Q: What does HSE give for a (100)-oriented surface of Fe$_{3}$Al (triiron aluminide) in I4/mmm (10.0 Å thin film) (remark: doubtful: the run may have ended in a false, metastable or unconverged electronic or spin state)?
A: The electronic DOS in a window of about ±0.2 eV centered on the Fermi energy is 0.263 states/eV per atom and the near-E$_{F}$ spin polarization is -20.23 %.

Q: What does HSEsol give for the W$_{2}$Co$_{3}$Pt$_{4}$(110) surface in C2/m (10.3 Å thin film)?
A: The electronic DOS in a window of about ±0.2 eV centered on the Fermi energy is 0.322 states/eV per atom, the near-E$_{F}$ spin polarization is 3.15 % and the maximum spin magnetic moment on a single atom is 2.053 Bohr magnetons.

Task: estimate the r²SCAN result for ThCuPO in P4/nmm.
Answer: electronic DOS in a window of about ±0.2 eV centered on the Fermi energy 0.036 states/eV per atom

Task: estimate the HSE result for the full-Heusler ScPd$_{2}$Pb(110) surface (9.3 Å thin film).
Answer: electronic DOS in a window of about ±0.2 eV centered on the Fermi energy 0.444 states/eV per atom

Q: What does LDA give for the (110) surface of Ti5Ni3 in P4/mmm (4.2 Å film)?
A: The electronic DOS in a window of about ±0.2 eV centered on the Fermi energy is 1.400 states/eV per atom.

Q: What does LDA give for the Ba$_{2}$AgO$_{4}$(001) surface in I4/mmm (6.4 Å thin film)?
A: The electronic DOS in a window of about ±0.2 eV centered on the Fermi energy is 0.735 states/eV per atom.

Task: estimate the GGA-PBEsol result for the AuGeP$_{2}$(110) surface in I-42d (9.8 Å thin film).
Answer: electronic DOS in a window of about ±0.2 eV centered on the Fermi energy 0.288 states/eV per atom

Task: estimate the r2SCAN+D3(BJ) result for a 2D sheet of NbTe$_{2}$ (niobium ditelluride) in P-6m2 (N = 2 layers).
Answer: electronic DOS in a window of about ±0.2 eV centered on the Fermi energy 0.950 states/eV per atom

Task: estimate the r²SCAN result for the MgNi$_{5}$(010) surface in Cmmm (10.7 Å thin film).
Answer: electronic DOS in a window of about ±0.2 eV centered on the Fermi energy 0.962 states/eV per atom, near-E$_{F}$ spin polarization -70.51 % and maximum spin magnetic moment on a single atom 0.797 Bohr magnetons

Task: estimate the LDA result for a 2D sheet of Ti$_{2}$ZrMoSe$_{8}$ in C2/m (N = 2 layers).
Answer: electronic DOS in a window of about ±0.2 eV centered on the Fermi energy 0.632 states/eV per atom and maximum spin magnetic moment on a single atom 0.000 Bohr magnetons

Task: estimate the WC result for the Sr$_{2}$Ni$_{3}$(10-10) surface in P-3m1 (7.0 Å thin film).
Answer: electronic DOS in a window of about ±0.2 eV centered on the Fermi energy 1.046 states/eV per atom, near-E$_{F}$ spin polarization -41.13 % and maximum spin magnetic moment on a single atom 0.534 Bohr magnetons

Task: estimate the r²SCAN result for the ScNi$_{3}$Ga$_{2}$(10-10) surface in P6$_{3}$/mmc (3.5 Å thin film).
Answer: electronic DOS in a window of about ±0.2 eV centered on the Fermi energy 0.690 states/eV per atom